DFT results

Calculations on the (10-10) surface of Sc2C (P-3m1) (14.2 Å film) with DFT-r2SCAN (remark: doubtful: the cells may differ in a second way, such as a distortion that only some of them made, so their differences needn't come from the stated change) yield a γ_surf of 1.63 J/m².

Calculations on the (010) surface plane of Br2Li5N (Immm, orthorhombic) (6.0 Å thick film) with DFT-PBEsol yield a γ_surf of 0.35 J/m².

Calculations on the (001) surface plane of wolframite-type gallium niobate (4.9 Å thick film) with DFT-PBEsol yield a γ_surf of 1.15 J/m².

With DFT (LDA), we obtain for the (100) surface of SrCu2SiS4 (I-42m) (15.3 Å film) (remark: doubtful: it includes the strain energy of another functional's geometry) a γ_surf of 0.68 J/m².

With PET-MAD-S 1.6 (machine-learned potential), we obtain for the (100) surface plane of GaTiZnZr (I-4m2, tetragonal) (8.3 Å thick film) a γ_surf of 1.76 J/m².

Calculations on the (101) surface of Mg5Y (P4/mmm) (13.3 Å film) with DFT-PBEsol yield a γ_surf of 0.93 J/m².

Calculations on the (0001) surface of Ti2VMo2 (R-3m) (4.5 Å film) with DFT-r2SCAN yield a γ_surf of 2.30 J/m².

Calculations on the (110) surface plane of Mo2Ta (P4/mmm, tetragonal) (9.0 Å thick film) with SevenNet-0 (machine-learned potential) yield a γ_surf of 2.27 J/m².